DFT results

rhombohedral Al2O3 (R-3), neutral aluminum vacancy defect (VAl) (site 2 of 3), 40-atom cell, O-rich
functional: MACE-MPA-0 (machine-learned potential)
formation energy: 4.17 eV